compound  space group  system  theory  remark  result
monoclinic hafnium dioxide  -  Ni_i, net spin moment: 0 μB for charge +2, 1 μB for charge +1  HISS  a lower electronic state was found; such values missed their lab check  vertical emission energy if radiative (electron capture at charge +2) 1.87 eV; vertical photoionization energy (electron release from charge +1) 4.82 eV
amorphous InGaZnO_x (In/Ga/Zn molar ratio 1/2/1)  -  O atom (neighbours Zn at 1.93 Å (which has 4 O), Ga at 1.96 Å (4 O), In at 2.14 Å (5 O), In at 2.58 Å (6 O); 2.04 Å from the defect) at an O vacancy with one H 3.9 Å away (charge -1; as H on metal; the missing O was bonded to 1 In, 2 Ga and 1 Zn; the metals nearest to the vacant site are Ga at 1.8 Å, In at 2.0 Å, In at 2.2 Å, Zn at 2.5 Å and In at 3.2 Å)  LAK ΔSCF on r²SCAN geometries  not checked against measurements; a learned potential made the glass; the structure isn't a minimum in HSE06; metals trap two of the electrons, and in HSE06 such forms are almost never as stable as charge +1; without the cell's charged background, about 0.2 eV higher per unit of positive charge  core-level O 1s binding-energy shift (relative to its element's mean in the defect-free film) -1.01 eV
amorphous InGaZnO_x (In/Ga/Zn molar ratio 2/3/1)  -  O atom (bonded to 2 Ga and 1 Zn; 3.16 Å from the defect) at interstitial H (charge +1; as a hydroxyl; nearest metals Zn at 2.5 Å, In at 2.7 Å, Zn at 2.7 Å, In at 2.8 Å and Ga at 3.1 Å)  LAK on r²SCAN geometries  such values missed their lab check; a learned potential made the glass; includes a lasting rearrangement of the glass  quadrupole coupling C_Q of ¹⁷O 4.20 MHz
(0001)-oriented wurtzite Al0.67Sc0.33N between shorted (110)-oriented molybdenum electrodes  -  8 cation planes thick, ordered alloy with zigzag chains of the rarer cation, bcc Mo strained to fit the film, abrupt single-domain model, with Ru in place of the metal of the electrode's first plane at its top interface, polarized away from the top interface, at the interface that the polarization points away from  r²SCAN+rVV10  not checked against measurements; an electrode reconstructed  distance from the film's outermost cations to the electrode's first plane 2.51 Å; buckling of the electrode's first plane 0.37 Å; Bader charge of the nearer half of the electrode 2.00 e/nm²; mean Bader charge of the film's outermost N -1.93 e; greatest height of the film's N beyond its outermost cations 0.74 Å
amorphous gallium-zinc oxide (1:2 Ga:Zn)  -  O atom (neighbours Ga at 1.77 Å (which has 3 O), Zn at 1.98 Å (4 O), Zn at 2.04 Å (4 O); 3.35 Å from the defect) at an O vacancy (charge +2; the missing O was bonded to 1 Ga and 2 Zn; nearest metals Zn at 1.7 Å, Ga at 2.6 Å, Zn at 3.1 Å, Zn at 3.2 Å and Ga at 3.3 Å)  r²SCAN  not checked against measurements; a learned potential made the glass; without the cell's charged background, about 0.2 eV higher per unit of positive charge; with the core hole its sign may differ  initial-state O 1s binding-energy shift (relative to its element's mean in the defect-free film) 0.53 eV; initial-state O 1s binding-energy shift (relative to the same atom without the defect) 0.67 eV
Al(110) without adsorbates  -  recoil ejection of Al from the surface, surface-normal outward recoil, Er = 5.462 eV, Al with 11 Al-Al bonds to the surface, 1.28 Å below the topmost atom, lateral cell 0.90 nm², 0 K, one trajectory  r²SCAN molecular dynamics  -  force pulling the Al back (at 65.33 fs) 1.23 eV/Å; force pulling the Al back (at 75.57 fs) 1.27 eV/Å; force pulling the Al back (at 89.58 fs) 1.18 eV/Å; force pulling the Al back (at 106.39 fs) 0.99 eV/Å; force pulling the Al back (at 123.64 fs) 0.75 eV/Å
hydroxylated w-ZnO(10-10), 3.0 OH_t + 3.0 OH_b + 3.0 H2O per nm²  -  surface O atom (bonded to H and Zn, and to Zr of the adsorbate; accepting an H bond from O; 0.1 Å above the adsorbate-free surface's top heavy atom) beside the adsorbed product of the step O-H* + Zr(NMe2)4 → O-Zr(NMe2)3* + HNMe2, surface concentration Γ = 0.75 nm⁻²  HSE06 ΔSCF on r²SCAN+rVV10 geometries  its lab check passed, but had no case like this; the product may have lower forms  core-level O 1s binding energy (from the vacuum level of the adsorbate-free surface, calibrated to one measured line) 536.54 eV; core-level O 1s binding-energy shift (relative to the substrate's own line) 1.59 eV
uncovered (111) face of platinum  -  C atom (in C2H6N; bonded to 3 H and N; one of 2 alike) of the adsorbed product of the step Ti(NMe2)4 → Ti(NMe2)3* + NMe2*, surface concentration Γ = 0.94 nm⁻²  r²SCAN on r²SCAN+rVV10 geometries  the program warned about the relaxation's electronic state; the product may have lower forms  Bader charge of C (ground state) 0.34 e; Bader charge of C (with the core hole, counting its charge) -0.76 e; adsorbate's gain of Bader electrons with the core hole (which overstates the charge transfer) 0.65; range of the initial-state C 1s shifts over the like atoms (highest less lowest) 0.10 eV
undercoordinated C site (three Si neighbors, one dangling bond) to which S has been added near the boundary between SiO2 and the polar planes of 4H-SiC  -  at a depth of 0.9 Å in 4H-SiC, measured from interface 2 between its C face (000-1) and SiO2  HSE  one site in one model; its depth differs with its charge  net spin moment (charge state 0) 1 μB; length of the S atom's shortest bond, to C (charge state 0) 1.763 Å; intrinsic atomic orbital (IAO) charge of the S atom (charge state 0) 0.08 e; largest Hirshfeld spin of one atom, on S (charge state 0) 0.63 μB
hexagonal lanthanum(III) oxide  P-3m1  Hf_La-F_O pair, charge +2, on the O site with 6 La at 2.73 Å, atom: F with 5 La at 2.64 to 2.76 Å, 6 O at 2.96 to 3.19 Å and 1 Hf at 3.24 Å, part of the defect  r²SCAN  -  Bader charge of F (ground state) -0.86 e
Na/B co-substituted wurtzite ZnO with cation-site fractions of 25% Na and 25% B  -  cell and ions relaxed to zero stress, single Zn24Na12B12O48 SQS cell  LDA  not checked against measurements  electromechanical coupling kt² 9.7 %
TaAs  I41md  free-standing 1.17 nm thick (001) film, 8 atomic layers, unlike faces with the top one Ta-terminated, with 8.4 F atoms/nm² adsorbed in an ordered layer on the top face, 300 K, current along the less conductive in-plane <100> axis  RPBE on rescaled r²SCAN geometries  not checked against measurements; for the clean film: a lower magnetic state may have been missed  ratio to the clean film's ballistic conductance (along the same crystal direction) 0.769
hexagonal SiC (4H, P6₃mc) containing 7.6×10²⁰ Mg atoms/cm³ in place of 1.56% of the C atoms  -  periodic array of neutral dopants, site beside 4 Si (hexagonal), at the undoped r2SCAN lattice, a competing form, moved to the site beside 4 Si (quasi-cubic), site symmetry 1  r²SCAN  not checked against measurements  energy relative to the preferred form with site symmetry m 0.03 eV; mean nearest-neighbor distance of Mg 2.366 Å; shortest nearest-neighbor distance of Mg 2.116 Å; longest nearest-neighbor distance of Mg 2.800 Å; displacement of Mg from the lattice site 1.14 Å
TiSi  Pnma  Fe on Si's site, rich limits set by the pure elements or spontaneous vacancies, ignoring other compounds  r²SCAN  not checked against measurements  solution energy (Ti-rich, Fe from bulk Fe) 0.18 eV; solution energy (Si-rich, Fe from bulk Fe) 1.79 eV
free-standing (001) slab of polar orthorhombic (Pca21) Hf0.5Zr0.5O2 with 6 cation layers  -  polar axis c, Hf and Zr in alternating planes, 1×2 cell, with 2 OH⁻ on the positive face and 2 H⁺ on the negative face, doped with 1 Ba for Hf and 1 O vacancy per 53 Å² cell, dopants in the middle layers  r²SCAN+rVV10  not checked against measurements  mean change on doping in the bond vectors of cation layer 1 (counted from the polarization's positive face) 0.46 Å; mean change on doping in the bond vectors of cation layer 2 (counted from the polarization's positive face) 0.43 Å; mean change on doping in the bond vectors of cation layer 3 (counted from the polarization's positive face) 0.42 Å; mean change on doping in the bond vectors of cation layer 4 (counted from the polarization's positive face) 0.17 Å; mean change on doping in the bond vectors of cation layer 5 (counted from the polarization's positive face) 0.11 Å; mean change on doping in the bond vectors of cation layer 6 (counted from the polarization's positive face) 0.05 Å
amorphous SiOCN (hydrogen content 11 at.%, cell composition Si40O40N18C10H14)  -  reaction Si-C + CH3OH → Si-OCH3 + H-C of one molecule with one Si-C bond, arithmetic mean across 3 typical bonds  PBE0-D3(BJ) on r²SCAN+rVV10 geometries  the same calculation in r2SCAN+rVV10 missed its lab check on reaction energies; the glass is a bond-switching model  reaction energy (from the free gas and the empty glass, negative if favourable) 0.81 eV